reaction HCOOH* → HCO* + OH* on Ru(0001) precovered with 2.5 acac per nm², 1.59 nm² cell, acac: acetylacetonate by r²SCAN+rVV10//rev-vdW-DF2 (remark: the same calculation in rev-vdW-DF2 missed its lab check on clean surfaces' barriers; an adsorbed state may be short-lived) → reverse barrier height, Eb,rev, from products at infinite separation on the surface 1.12 eV
reaction Ir(cyclo[CCH2CH2CHCHCH2CH2CH])(MeCp)* → Ir(MeCp)* + cyclo[CCH2CH2CHCHCH2CH2CH]* on Ir(111) precovered with 3.7 N per nm², periodic surface cell of 1.61 square nanometres by optB88-vdW//rev-vdW-DF2 (remark: the same calculation in rev-vdW-DF2 missed its lab check on clean surfaces' barriers; DFT didn't follow the whole path) → reverse barrier height, Eb,rev, from products at infinite separation on the surface 2.13 eV
SiH2I2* dissociating into SiHI2* and H* on Ni/Si-terminated NiSi (111) precovered with 1.9 1-dimethylamino-2-propoxide per square nanometre, 1.54 nm² cell, dmap: 1-dimethylamino-2-propoxide by rev-vdW-DF2 (remark: this method missed its lab check on clean surfaces' barriers; the layer rearranges into a lower form than its reference; the layer has a lower arrangement that the search missed) → reverse barrier height, Eb,rev, from products at infinite separation on the surface 1.20 eV
N2H4(ads) → 2 NH2(ads) on Mo(321) with 10.8 preadsorbed F atoms per nm², 1.11 nm² surface supercell by optB88-vdW//rev-vdW-DF2 (remark: the same calculation in rev-vdW-DF2 missed its lab check on clean surfaces' barriers) → reverse barrier height, Eb,rev, from products at infinite separation on the surface 2.71 eV, ΔΔE_TS (covered − clean, each vs. gas phase) 1.06 eV
reaction W(CH3)* → W* + CH3* on Si-terminated tetragonal WSi2(112) precovered with 14.5 Si per nm², periodic surface cell of 1.24 square nanometres by rev-vdW-DF2 (remark: this method missed its lab check on clean surfaces' barriers; an adsorbed state may be short-lived; the surface itself rearranges; the search may have missed a lower arrangement of the layer) → reverse barrier height, Eb,rev, from products at infinite separation on the surface 1.68 eV
SiH3SiH2SiH2–H bond-breaking step Si3H8* → SiH3SiH2SiH2* + H* on Si-terminated Mo3Si(110) with 3.7 N(CH3)2 nm⁻² preadsorbed, periodic surface cell of 1.35 square nanometres by rev-vdW-DF2 (remark: this method missed its lab check on clean surfaces' barriers; the layer rearranges into a higher form than its reference, and a lower one may exist; the search may have missed a lower arrangement of the layer) → reverse barrier height, Eb,rev, from products at infinite separation on the surface 0.55 eV, ETS − E(gas-phase reactant) -1.25 eV, ΔΔE_TS (covered − clean, each vs. gas phase) 0.73 eV
the reaction CO* → C* + O* on Ru/Si-terminated CsCl-type RuSi(110) precovered with 14.4 Si per nm², 0.97 nm² cell by r²SCAN+rVV10//rev-vdW-DF2 (remark: the same calculation in rev-vdW-DF2 missed its lab check on clean surfaces' barriers; the surface itself rearranges) → reverse barrier height, Eb,rev, from products at infinite separation on the surface 3.40 eV, ETS − E(gas-phase reactant) 0.52 eV, ΔΔE_TS (covered − clean, each vs. gas phase) -0.48 eV
SiH4* + I* → SiH3* + HI* on Si-terminated NbSi2(10-12) with an I precoverage of 5.2 per nm², periodic surface cell of 1.53 square nanometres by rev-vdW-DF2 (remark: this method missed its lab check on clean surfaces' barriers; the layer rearranges into a higher form than its reference, and a lower one may exist; an adsorbed state may be short-lived; the barrier may be too high, as the path starts above the reactants' lowest state) → reverse barrier height, Eb,rev, from products at infinite separation on the surface 1.68 eV